Calculated properties

[rev-vdW-DF2] Ta(CH3)3Cl2(a) → Ta(CH3)2Cl2(a) + CH3(a) on Al-terminated Al3Ta(110) with 5.0 adsorbed C2H5 per nm², surface cell area 1.4 nm² (remark: the barrier may be too high, as the path starts above the reactants' lowest state; a lower path may have been missed; DFT didn't follow the whole path): Ta-C distance in the transition state (breaking bond) = 3.31 Å, magnitude of the transition state's imaginary frequency (rigid slab) = 13 cm-1, net Bader charge on the adsorbate in the transition state = -0.38 e, zero-point correction to the forward barrier = -0.02 eV
[RPBE//rev-vdW-DF2] the reaction Rh(CO)* → Rh* + CO* on Si-terminated MnP-type RhSi(011) (axes b < a < c) precovered with 2.5 Cl per nm², 1.58 nm² cell: activation barrier from the adsorbed reactant = 1.31 eV, reverse activation barrier from the separately adsorbed products = 0.48 eV, energy of the transition state less that on the clean surface, both relative to the gas = 0.25 eV
[harmonic transition-state theory on rev-vdW-DF2] reaction RhCp(CO)2* → RhCp(CO)* + CO* on Rh(211) precovered with 11.2 H per nm², surface cell area 1.78 nm² (remark: this method missed its lab check on clean surfaces' barriers; an adsorbate's ring lies on the surface, and has nearly left its metal; may be too fast, as any rise to the separated fragments isn't counted): log10 of the forward rate constant in s⁻¹ (200 °C) = 10.9, log10 of the forward rate constant in s⁻¹ (300 °C) = 11.3, log10 of the forward rate constant in s⁻¹ (400 °C) = 11.6
[RPBE//r²SCAN+rVV10] a-Si3N4 (NH2 areal density = 4.3 nm⁻², NH areal density = 4.3 nm⁻²), etch step (*N)2(*NH)SiF + HF(g) + H2O(g) → (*N)2SiF2 + *NH2 + H2O(g) (HF breaking the Si-N back bond (to *NH), with H2O as the proton's relay), at the silicon atom that originally has one 1.61 Å Si-F bond and 1.70, 1.78 and 1.82 Å Si-N bonds, losing the 1.70 Å bond, 1.16 nm² per cell (remark: not checked against measurements; one patch of a glass that a learned potential made; one site of one small amorphous model; the surface is metastable, as it has a lower form): co-adsorption energy of both molecules before reaction (negative if bound) = -0.94 eV
[HSE06-D3(BJ)//r²SCAN+rVV10] OH-terminated a-InGaZnO4, 6.9 OH/nm², etch step *Zn + *OH + HF(g) + NH3(g) → *Zn-F + H2O(g) + NH3(g) (HF turning OH into H2O, with NH3 as the proton's relay, with its F going to Zn), 1.16 nm² surface cell (remark: not checked against measurements; a better way to the gas may need less; one patch of a glass that a learned potential made; the product is barely a minimum; the surface is metastable, as it has a lower form): desorption energy of both gaseous products = 1.95 eV
[harmonic transition-state theory on RPBE//rev-vdW-DF2] the reaction dmap* + HI* → Hdmap* + I* on Cu(111), Hdmap: 1-dimethylamino-2-propanol, dmap: 1-dimethylamino-2-propoxide (remark: a lower path, on which other bonds change too, may exist): log10 of the forward rate constant in s⁻¹ (200 °C, per site at unit coverages) = 7.0, log10 of the forward rate constant in s⁻¹ (300 °C, per site at unit coverages) = 7.9, log10 of the forward rate constant in s⁻¹ (400 °C, per site at unit coverages) = 8.5, log10 of the backward rate constant in s⁻¹ (300 °C, per site at unit coverages) = -4.7
[DFT-r2SCAN] Cd-substituted wurtzite ZnO (25% cation-site substitution), (0001) film, +3% biaxial strain, Zn36Cd12O48 SQS cell, homogeneous polarization switching via the h-BN-like structure (remark: the same calculation in r2SCAN+rVV10 missed its lab check; real films switch at far lower fields): intrinsic coercive field from the path's steepest slope (forward) = 14.4 MV/cm, intrinsic coercive field from the path's steepest slope (backward) = 14.2 MV/cm
[r²SCAN-D4//ωB97X-D3(BJ)] gas-phase dissociative electron attachment e⁻ + PtHMe(cod) → PtMe(cod) + H⁻, cod: 1,5-cyclooctadiene (remark: not checked against measurements): thermochemical threshold energy at 0 K = 2.77 eV